DFT results

Ta2WSi6 (C222, orthorhombic) by PBEsol+SOC -> density of states within about 0.2 eV of the Fermi energy 0.281 states/eV per atom
SnReS3Se (P3m1, trigonal) by RPA@r2SCAN -> E_f -0.26 eV per atom